DFT results

monoclinic barium phosphate (P2_1/c, #14) / r2SCAN meta-GGA / Bader volume averaged over Ba sites 27.1 Å³ / Bader volume averaged over P sites 2.9 Å³ / Bader volume averaged over O sites 19.0 Å³
monoclinic Sr3Ag3Au (C2/m, #12) / r2SCAN meta-GGA / Bader volume averaged over Sr sites 22.1 Å³ / Bader volume averaged over Ag sites 34.9 Å³ / Bader volume averaged over Au sites 32.0 Å³
orthorhombic Sr2Au3P (Fmmm, #69) / r2SCAN meta-GGA / Bader volume averaged over Sr sites 18.5 Å³ / Bader volume averaged over Au sites 28.2 Å³ / Bader volume averaged over P sites 24.7 Å³
HfIn (P4/mmm) / r2SCAN meta-GGA / Bader volume averaged over Hf sites 18.5 Å³ / Bader volume averaged over In sites 24.2 Å³
tetragonal YCu2AlGe (I4mm, #107) / r2SCAN meta-GGA / Bader volume averaged over Y sites 15.9 Å³ / Bader volume averaged over Cu sites 17.7 Å³ / Bader volume averaged over Al sites 10.6 Å³ / Bader volume averaged over Ge sites 22.6 Å³
monoclinic AgAu5In (C2/c, #15) / r2SCAN meta-GGA / Bader volume averaged over Ag sites 17.7 Å³ / Bader volume averaged over Au sites 19.9 Å³ / Bader volume averaged over In sites 17.5 Å³
Y4Bi2AsS (P2/m) / r2SCAN+rVV10 / Bader volume averaged over Y sites 16.5 Å³ / Bader volume averaged over Bi sites 41.4 Å³ / Bader volume averaged over As sites 34.7 Å³ / Bader volume averaged over S sites 30.5 Å³
monoclinic Ba3TaO6 (C2/m, #12) / r2SCAN meta-GGA / Bader volume averaged over Ba sites 24.3 Å³ / Bader volume averaged over Ta sites 9.0 Å³ / Bader volume averaged over O sites 15.5 Å³
triclinic C24H18Cl4N2O8 (P-1, #2) / r2SCAN+rVV10 / Bader volume averaged over C sites 8.9 Å³ / Bader volume averaged over H sites 4.9 Å³ / Bader volume averaged over O sites 16.3 Å³ / Bader volume averaged over N sites 13.7 Å³ / Bader volume averaged over Cl sites 27.2 Å³
tetragonal Rh3Ir2Cu (P4/mmm, #123) / r2SCAN meta-GGA / Bader volume averaged over Rh sites 13.7 Å³ / Bader volume averaged over Ir sites 14.7 Å³ / Bader volume averaged over Cu sites 10.9 Å³
monoclinic Y4GaAsS2 (P2/m, #10) / r2SCAN meta-GGA / Bader volume averaged over Y sites 15.9 Å³ / Bader volume averaged over Ga sites 32.8 Å³ / Bader volume averaged over As sites 32.6 Å³ / Bader volume averaged over S sites 28.7 Å³
monoclinic BiCoPaO5 (C2/c, #15) / r2SCAN+U / Bader volume averaged over Bi sites 20.3 Å³ / Bader volume averaged over Co sites 12.0 Å³ / Bader volume averaged over Pa sites 15.9 Å³ / Bader volume averaged over O sites 15.0 Å³